DFT results

The (102) surface of chalcopyrite GaAlAs2 [I-42d] (ending in GaAlAs2 over GaAlAs2) was studied in r2SCAN, where its empty surface states below conduction bottom equals 0.55 eV and its tensile surface stress averaged over directions equals 0.6 N/m.

a (001)-oriented monoclinic Li3Ba2TaN4 surface [C2/c] (Li-terminated, with BaN beneath) was studied in r2SCAN, where its empty surface states below conduction bottom equals 0.85 eV and its tensile surface stress averaged over directions equals 0.2 N/m.

Within r2SCAN+rVV10, a (010)-oriented orthorhombic La3SbS6 surface [Cmc21] (Sb-terminated, with 2 S, S and 3 La beneath) is found to have an empty surface states below conduction bottom of 0.93 eV and a tensile surface stress averaged over directions of -0.1 N/m.

Within r2SCAN, a (10-11)-oriented rhombohedral LiCa3OsO6 surface [R-3c] (terminated by half a layer of LiCa, with O beneath) is found to have an empty surface states below conduction bottom of 0.25 eV and a tensile surface stress averaged over directions of -1.0 N/m.

a (110)-oriented tetragonal Sr4BiSbO surface [I4mm] (terminated by half a layer of Sr, with Sr2BiSbO beneath) was studied in r2SCAN+rVV10, where its empty surface states below conduction bottom equals 0.14 eV and its tensile surface stress averaged over directions equals 0.3 N/m.

Within r2SCAN+U, the (001) surface of Th2S3-type Ti2O3 [Pnma] (ending in TiO over O) is found to have an empty surface states below conduction bottom of 0.34 eV and a tensile surface stress averaged over directions of -0.2 N/m.

a (010)-oriented triclinic SrRh2(P2O7)2 surface [P-1] (terminated by half a layer of SrRh, with O beneath) was studied in r2SCAN, where its empty surface states below conduction bottom equals 1.40 eV and its tensile surface stress averaged over directions equals -0.7 N/m.

Within r2SCAN, the (110) surface of chalcopyrite CuAlS2 [I-42d] (ending in CuAlS2 over CuAlS2) is found to have an empty surface states below conduction bottom of 0.36 eV and a tensile surface stress averaged over directions of 0.4 N/m.

Within r2SCAN, a (01-12)-oriented rhombohedral B4C surface (B-terminated, with 2 B beneath) is found to have an empty surface states below conduction bottom of 0.16 eV and a tensile surface stress averaged over directions of -3.3 N/m.

a (010)-oriented orthorhombic AgCrF7 surface [Pnma] (terminated by 2 F, with AgCrF3 beneath) was studied in r2SCAN, where its empty surface states below conduction bottom equals 0.15 eV and its tensile surface stress averaged over directions equals 0.1 N/m.

Within r2SCAN, a (110)-oriented monoclinic LiSr2Al(CN2)4 surface [C2/c] (N-terminated, with LiSrC beneath) is found to have an empty surface states below conduction bottom of 0.11 eV and a tensile surface stress averaged over directions of 0.1 N/m.

a (010)-oriented triclinic Sr2CrN3 surface [P-1] (Sr-terminated, with N beneath) was studied in r2SCAN (remark: The ionisation energy lies outside the usual range, so it may be wrong), where its empty surface states below conduction bottom equals 0.57 eV and its tensile surface stress averaged over directions equals 1.7 N/m.